With SevenNet-l3i5 (machine-learned potential), we obtain for barium tin lead oxide (Ba₂SnPbO₆) in Fm3̄m (remark: doubtful: the cell and its end members may not have kept one structure) an energy relative to the composition-weighted average of BaSnO₃ and BaPbO₃ in their Pm3̄m forms of 7.865 meV per atom.